Computed values

AuGeBi in C2 by r2SCAN+rVV10 => mean net atomic charge of Au from Bader analysis -0.53 e, mean net atomic charge of Ge from Bader analysis 0.27 e, mean net atomic charge of Bi from Bader analysis 0.26 e
MgGa4Al3 in Pmma by DFT (r2SCAN) => enthalpy of formation 0.05 eV/atom
K2Np3VO12 in C2/m by DFT (r2SCAN) => energy above the convex hull 104 meV atom⁻¹, crystal binding energy relative to isolated atoms 5.77 eV/atom, ρ 5.58 g/cc, SOC-corrected formation energy -2.843 eV/atom
MnNiP in Pnma by DFT (r2SCAN) => maximum spin moment within an atomic sphere 3.44 Bohr magnetons, average spin splitting in the highest 1 eV of occupied states 0.052 eV, average spin splitting within 1 eV above the conduction band minimum 0.095 eV, highest degree of spin polarisation of an electric current 6 %, altermagnetic stabilisation energy, min E_other − min E_AM 4.3 meV per magnetic atom
Ti2TaPd in P4/mmm by DFT (r2SCAN) => mean atomic volume 16.4 Å³ per atom
HfNbZn6 in P4/mmm by DFT (r2SCAN) => g(E_F) 0.45 per eV per atom
Zr3Al2O in P4132 by DFT (r2SCAN) => Al quadrupolar coupling constant C_Q (absolute value) 5.98 MHz, highest ν_NQR(Al) 1.79 MHz, V_zz(O) 0.82 ×10²¹ V/m², O-site field-gradient asymmetry parameter 0.00, O quadrupolar coupling constant C_Q (absolute value) 0.511 MHz, highest ν_NQR(O) 0.153 MHz
La3Ag2 in P4/mmm by DFT (r2SCAN) => mean atomic volume 29.9 Å³ per atom
ScCrCl6 in C2 by r2SCAN+U+rVV10 => average Bader volume of Sc 9.5 Å^3, average Bader volume of Cr 9.1 Å^3, average Bader volume of Cl 28.8 Å^3
MnFeNi6 in P4/mmm by DFT (r2SCAN) => avg. Im ε_inter for λ from 800 to 2500 nm 24
Rb2TlAlSb2 in Ibam by r2SCAN+rVV10 => number of electrons in occupied 5s states per Sb atom 1.6, DOS-weighted average of E − E_VBM over occupied Sb 5s states -8.93 eV, number of electrons in occupied 5p states per Sb atom 3.9, DOS-weighted average of E − E_VBM over occupied Sb 5p states -2.19 eV
C8H18Br4Si2 in P-1 by r2SCAN+rVV10 => V_zz(Si) -7.87 ×10²¹ V/m², Si-site field-gradient asymmetry parameter 0.44
Y3BiSe6 in P21/m by r2SCAN shifted to the HSE06 gap + SOC => long-wavelength limit of the optical refractive index n_∞ 3.06, ε_inf 9.34, refractive index n (λ = 589 nm) 3.65, long-wavelength birefringence 0.094, birefringence Δn at 589 nm 0.265, direct absorption edge (α = 1 μm⁻¹) 1.58 eV
Hf2ZrFe2Pd2As4 in Pm by DFT (r2SCAN) => absolute value of the spin moment μ_S at the Zr site (SOC included) 0.18 Bohr magnetons, absolute value of the spin moment μ_S at the Fe site (SOC included) 2.47 Bohr magnetons, total spin magnetization with SOC 4.13 μB per formula unit
SeS2 in P1 by r2SCAN+rVV10 => bulk modulus B 10 GPa
3R-AgScO2 by DFT (r2SCAN) => mean net atomic charge of Ag from Bader analysis 0.52 e, mean net atomic charge of Sc from Bader analysis 2.09 e, mean net atomic charge of O from Bader analysis -1.31 e
Ag2TeS3 in C2/c by hybrid DFT (HSE06) => theoretical band gap 0.51 eV
Sr2ZnPoO6 in C2/m by r2SCAN + SOC => hole-band spin splitting 0.00 meV, valence-band spin-splitting coefficient α 0.00 eV Å, conduction band spin-splitting energy 0.00 meV, conduction-band spin-splitting constant α 0.00 eV Å
SbO2F in Pnna by DFT (r2SCAN) => B/G 2.15, longitudinal sound velocity 4.43 km s⁻¹, transverse wave speed c_T 2.37 km s⁻¹, average elastic wave velocity v_m 2.65 km s⁻¹, Debye characteristic temperature 327 K, amorphous limit of the lattice thermal conductivity 0.88 W m-1 K-1
CrMnB2 in Amm2 by DFT (r2SCAN) => enthalpy of formation -0.43 eV/atom
CoV4S8 in P63/mmc by DFT (r2SCAN) => enthalpy of formation -1.02 eV/atom
Zn3Ga3Al in P63/m by DFT (r2SCAN) => Zn 3d projected DOS at the Fermi level (states/eV per Zn atom) 0.011, Ga 4s projected DOS at the Fermi level (states/eV per Ga atom) 0.12, Ga 4p projected DOS at the Fermi level (states/eV per Ga atom) 0.30, Al 3p projected DOS at the Fermi level (states/eV per Al atom) 0.25
α-Ti by DFT (r2SCAN) => bulk modulus B 118 GPa; vs experiment: bulk modulus 107 GPa (hcp, polycrystal)
C30H22N2O2S4 in P-1 by r2SCAN+rVV10 shifted to the HSE06 gap => refractive index n at 30° from [010] (λ = 589 nm) 1.54, RI at 589 nm (vibration direction 20° from a) 2.66, refractive index (589 nm, 31° from c) 3.59